First-principles data

SrYCuTe2Se (space group #63) | HSE06+SOC | intrinsic conductivity normalised by the relaxation time τ at 600 K: 6.8e-05 ×10¹⁸ per Ω m s | intrinsic conductivity normalised by the relaxation time τ at 900 K: 0.0047 ×10¹⁸ per Ω m s